BEEF-vdW on rev-vdW-DF2 geometries run on pristine Cu(100), ordered monolayer of the phosphonic acid C4H11O3P (R-PO(OH)2 → RPO3H* + ½ H2, R = butyl), grafting density 3.94 molecules/nm², 1 per simulation cell (remark: this kind of calculation missed its lab check; such changes were mostly too negative) finished: work function difference (coated minus uncoated) = -1.14 eV
r²SCAN+rVV10 on rev-vdW-DF2 geometries run on hydroxylated α-Al2O3(0001), with 15.3 bridging OH per nm², ordered monolayer of the silanetriol C12H28O3Si (O-H* + R-Si(OH)3 → O-Si(OH)2R* + H2O, R = dodecyl), 5.11 molecules per nm², 1 per cell (remark: this kind of calculation missed its lab check; such changes were mostly too negative; the silanes aren't cross-linked) finished: coating-induced work function change Δφ from the vacuum level shift under flat-band conditions = 1.07 eV